Calculated properties

r²SCAN run on lanthanum tantalum oxynitride (P21/c) finished: heat of formation = -2.24 eV/atom
r²SCAN run on Ta3RuPt2 (Pmma) finished: ε_2 at 0.5 eV excluding the intraband (Drude) term = 91, ε_2 at 0.75 eV excluding the intraband (Drude) term = 60, ε_2 at 1 eV excluding the intraband (Drude) term = 45, ε_2 at 1.25 eV excluding the intraband (Drude) term = 34, ε_2 at 1.5 eV excluding the intraband (Drude) term = 33, ε_2 at 2 eV excluding the intraband (Drude) term = 27
r2SCAN+U run on Cr2Te4O11 (P21/c) finished: total magnetic moment per atom = 0.00 Bohr magnetons per atom
HSE06 run on AcAg(SeO3)2 (R-3) finished: calculated bandgap energy = 5.14 eV
r²SCAN run on CaMg4Zn2 (P42/mnm) finished: absolute value of eQV_zz/h at the magnesium nucleus = 3.61 MHz, highest ν_NQR(Mg) = 1.08 MHz, EFG V_zz (Zn) = -2.39 ×10²¹ V/m², η of the EFG at Zn = 0.79, absolute value of eQV_zz/h at the zinc nucleus = 7.05 MHz, highest ν_NQR(Zn) = 1.93 MHz
r²SCAN run on Ta6VFe5 (Cmmm) finished: mean Bader basin volume V_Bader of Ta = 15.3 Å^3, mean Bader basin volume V_Bader of V = 11.9 Å^3, mean Bader basin volume V_Bader of Fe = 14.2 Å^3
r²SCAN run on Ca2Au6Zn3 (R-3c) finished: plasma energy = 4.50 eV, Fermi velocity v_F (rms) = 6.84 ×10⁵ m/s, ρ_0λ product = 17.7 ×10⁻¹⁶ Ω m², plasma frequency along the direction where it is lowest = 4.21 eV, maximum Drude plasma frequency = 5.04 eV, ρλ product along the best axis = 14.8 ×10⁻¹⁶ Ω m²
r2SCAN+U run on Cs2CuPdO4 (Amm2) finished: closest Cu–O contact distance = 1.82 angstrom, closest Pd–O contact distance = 1.97 angstrom, closest Cs–O contact distance = 2.96 angstrom